{"compound": "Ge₅Si₇C₄", "space_group": "Pm, monoclinic", "system": "+2% uniaxial strain along [001]", "method": "GGA-PBEsol", "mean atomic volume [Å³ per atom]": 15.6}